Ti2VTeSe4 [P-1] / r2SCAN+rVV10 / formation enthalpy -1.2 eV/atom
GaAl2V3O12 [I-4] / HSE06 / average volume per atom 21 Å^3/atom
Sr2Mo2O5 [Cmmm] / r2SCAN / formation enthalpy -2.4 eV/atom
GaAl2MoTe6 [Pnma] / r2SCAN+rVV10 / formation enthalpy -0.4 eV/atom
Mn2Ag [I4/mmm] / r2SCAN / shear modulus G 48 GPa / Young's modulus (Y) 123 GPa
Gd3Ni2Pb [P21/m] / r2SCAN / mass per unit volume 9.19 g/cm³ / E_compound − E_competing phases 40 meV per atom / E_coh per atom 4.48 eV/atom / N(E_F) 0.66 per eV per atom
Ho2Te5O13 [P-1] / r2SCAN+rVV10 / shear modulus G 34 GPa / Young's modulus (Y) 83 GPa
TiNbSn2 [P2/m] / r2SCAN (remark: the magnetic order is undecided) / magnetization M 0.0 μB per atom
Zn3ScN3 [R3m] / r2SCAN / calculated E_g^dir 0.93 eV
HfZrO4 [P-4m2] / HSE06 / magnetization M 0.0 μB per atom
Fe13Co2Rh5 [I4/mmm], (101) surface / r2SCAN / surface energy σ 2.5 J/m2
Ca2SnS4 [P21/m], spin-paired calculation / r2SCAN+rVV10 / average volume per atom 23 Å^3/atom